Computed values

[r2SCAN+rVV10] hydrogen-terminated silicon (110) with one Si-H bond per top-layer atom, etch step (*Si)(*SiH)2SiCl + HCl(g) → (*Si)(*SiH)SiCl2 + *SiH2 (HCl breaking the Si-Si chain bond), simulation cell of 1.25 nm²: Si-Cl distance at the transition state (a bond that the reaction forms) = 2.69 Å, Si-H distance at the transition state (a bond that the reaction forms) = 1.63 Å, scissile Cl–H bond length in the transition structure = 2.01 Å, scissile Si–Si bond length in the transition-state geometry = 2.82 Å, lower-bound value of the transition structure's imaginary frequency = 351 1/cm
[r2SCAN+rVV10] trimethylsilylated α-cristobalite SiO₂(101) with 2.4 OSiMe3 and 2.4 OH per nm², etch step (*O)Si(CH3)3 + HCl(g) → (*O)SiCl(CH3)2 + CH4(g) (HCl replacing CH3), surface area of 1.63 nm² per cell: silicon-chlorine distance in the transition-state geometry, for the bond that forms = 2.73 Å, carbon-hydrogen distance in the transition-state geometry, for the bond that forms = 1.21 Å, r(Cl-H) at the TS, bond broken = 1.84 Å, r(Si-C) at the TS, bond broken = 2.21 Å, lower bound for the TS imaginary mode (magnitude) = 281 1/cm
[r2SCAN+rVV10] Si₀.₅Ge₀.₅(100)-(2×1) surface, each dimer atom capped by one Cl, etch step (*Si)SiCl3 + HCl(g) → *SiH + SiCl4(g) (HCl breaking the last Si-Si back bond; once the site has reacted with 2 Cl2), surface area of 1.22 nm² per cell (remark: includes the strain of a crowded layer; one random arrangement of the alloy; other bonds change too; the saddle covers only a later part of the step): silicon-chlorine distance in the transition-state geometry, for the bond that forms = 2.78 Å, silicon-hydrogen distance in the transition-state geometry, for the bond that forms = 1.68 Å, r(Cl-H) at the TS, bond broken = 1.68 Å, r‡(Si-Si), bond cleaved in the reaction = 5.23 Å, lower bound for the TS imaginary mode (magnitude) = 546 1/cm
[r2SCAN+rVV10] 4H-SiC(0001) surface with each outermost Si atom capped by a single H, reaction Si-H* + MoOCl4 → Si-Cl* + MoHOCl3, A = 0.98 nm² per cell (remark: on the hexagonally stacked one of this polytype's two terraces): Si–Cl separation at the saddle point for the bond that forms = 2.65 Å, Mo–H separation at the saddle point for the bond that forms = 1.96 Å, d_TS(Si–H) of the bond cleaved in the reaction = 1.83 Å, lower bound on the saddle-point imaginary frequency = 190 1/cm
[r2SCAN+rVV10] clean Ir(111), reaction SiH2Cl* → SiH2* + Cl* (further dissociation; following SiH2Cl2 → SiH2Cl* + Cl*; the grafted Si is bonded to two Ir of the surface), A = 1.02 nm² per surface cell (remark: a ligand had already left the adsorbed group, unlike in the equation; the starting fragment isn't quite the equation's): d(Si–Cl) at the TS (bond cleaved) = 2.57 Å, lower bound on the imaginary mode frequency at the first-order saddle point = 153 1/cm